Computed values

crystal & space group & functional & electronic specific heat coefficient γ [mJ/(mol K²)] \\
\hline
TiSiS & P4/nmm, #129 & PBEsol with the coupling to phonons & 1.93 \\
fluorite-type PtIn2 & - & PBEsol with the coupling to phonons & 3.57 \\